Calculated properties

[DFT (r2SCAN)] CrHfCN in P4/mmm, P substituting for C, 1 in 8: density of states N(E) averaged over approximately E_F ± 0.4 eV = 0.173 states/eV per atom, net spin magnetisation per cell = 0.000 Bohr magnetons, largest atomic spin magnetic moment = 2.751 Bohr magnetons
[MS-PBEl] RuN2 in Pnnm: density of states N(E) averaged over approximately E_F ± 0.4 eV = 0.383 states/eV per atom